Calculated properties

Compound  Symmetry  Case  Method  Result
Ni₄Ta₃  I4/mmm, No. 139  +2% uniaxial deformation along [100], cell otherwise fixed  EAM (force field)  energy relative to the unstrained structure 2.009 meV per atom; uniaxial stress (+ tensile, − compressive) 2.368 GPa
A15 PdV₃  Pm-3n, No. 223  +1.2% shear, axes [110] and [001]  MEAM (force field)  energy relative to the unstrained structure 0.414 meV per atom; shearing stress (τ) 0.770 GPa
SnInCuTeSe₃  P1, No. 1  +2.4% uniaxial deformation along [010], cell otherwise fixed  PET-OMat-S (machine-learned potential)  energy relative to the unstrained structure 2.110 meV per atom; uniaxial stress (+ tensile, − compressive) 0.942 GPa
MoWO₆  -  sheet, biaxial in-plane strain ε = +1%  SevenNet-0 (machine-learned potential)  energy relative to the unstrained structure 2.335 meV per atom; mean in-plane 2D stress (positive = tensile) 2.001 N/m